First-principles data

Cd2Sn2SbP3 [C2] | r²SCAN+rVV10 shifted to the HSE06 gap | long-wavelength refractive index: 3.41 | high-frequency dielectric constant: 11.6 | index of refraction n for 589 nm light: 4.36 | long-wavelength birefringence: 0.097 | 589 nm birefringence: 0.304 | photon energy at which the direct absorption coefficient reaches 1 μm⁻¹: 0.93 eV
Cr<sub>3</sub>LaO<sub>12</sub>Ti<sub>4</sub> [Im-3] | r²SCAN+U | shortest Ti–O distance: 1.99 Å | shortest Cr–O distance: 2.05 Å | shortest La–O distance: 2.64 Å
Ce<sub>3</sub>La<sub>4</sub>N<sub>8</sub>Y [R-3m] | DFT-r2SCAN | N(E<sub>F</sub>): 0.53 per eV per atom
In<sub>2</sub>SSe [P3m1] | DFT-HSE06 | theoretical smallest direct gap: 2.02 eV | theoretical electronic band gap E<sub>g</sub> with SOC included: 1.04 eV
AuSn [Fm-3m] | DFT-r2SCAN | interband part of Im ε(ω) at a photon energy of 0.5 eV: 9.3 | interband part of Im ε(ω) at a photon energy of 0.75 eV: 13 | interband part of Im ε(ω) at a photon energy of 1 eV: 18 | interband part of Im ε(ω) at a photon energy of 1.25 eV: 19 | interband part of Im ε(ω) at a photon energy of 1.5 eV: 19 | interband part of Im ε(ω) at a photon energy of 2 eV: 26
Sc2ZrNiAu2Al3 [Amm2] | DFT-r2SCAN | average Bader charge of Sc: 1.62 e | average Bader charge of Zr: 1.60 e | average Bader charge of Ni: -3.14 e | average Bader charge of Au: -2.64 e | average Bader charge of Al: 1.19 e
GeO2 [Pna21] | DFT-r2SCAN | ΔE(VB1–VB2): 0.00 eV
Br<sub>9</sub>Mn<sub>2</sub>NaRb<sub>3</sub> [P-3m1] | DFT-r2SCAN | mean Mn spin magnetic moment including the spin polarization it induces: 4.49 μ_B